At the PBEsol+SOC level, SmMn2Sn2 [I4/mmm] shows an electronic density of states near the Fermi level (within about 0.2 eV) of 2.385 states/eV per atom, a largest local magnetic moment (spin contribution) of 5.419 Bohr magnetons and a maximum absolute site-resolved orbital moment m_orb of 1.902 Bohr magnetons.
According to rev-vdW-DF2, Sn2TiSe3Te3 [P3m1] has an electronic density of states near the Fermi level (within about 0.2 eV) of 0.374 states/eV per atom.
At the GGA-PBEsol level, B19 WIr (+1.12% shear strain between [001] and [100]) shows an electronic density of states near the Fermi level (within about 0.2 eV) of 0.611 states/eV per atom, a ⟨v_F⟩ of 5.534 10⁵ m/s, a strain energy of 1.076 meV/atom and a shearing stress (τ) of 2.094 GPa.
According to LAK, Fe3CoN4 [P-43m] has an electronic density of states near the Fermi level (within about 0.2 eV) of 0.367 states/eV per atom.
According to rVV10, MnGeS4 [C2/m] has an electronic density of states near the Fermi level (within about 0.2 eV) of 0.242 states/eV per atom, a spin polarization P close to the Fermi level of -4.29 %, a Hill shear modulus of 24.31 GPa, a modulus of elasticity (Hill average) of 61.87 GPa, a largest local magnetic moment (spin contribution) of 2.697 Bohr magnetons and a VRH Poisson's ratio of 0.273.
At the HSE12s level, Co3Ni3Pt2 [Pmmm] shows an electronic density of states near the Fermi level (within about 0.2 eV) of 0.284 states/eV per atom, a spin polarization P close to the Fermi level of -42.95 % and a largest local magnetic moment (spin contribution) of 2.482 Bohr magnetons.
According to GGA-PBEsol, W2Si3Ge [Amm2] (-1.2% uniaxial strain along [100]) has an electronic density of states near the Fermi level (within about 0.2 eV) of 0.120 states/eV per atom, a strain energy of 2.935 meV/atom and a σ (uniaxial, tension positive) of -5.631 GPa.
According to DFT-LDA, arsenic monosulfide (AsS) [P63/mmc] (at 4.5 GPa) has an electronic density of states near the Fermi level (within about 0.2 eV) of 0.439 states/eV per atom.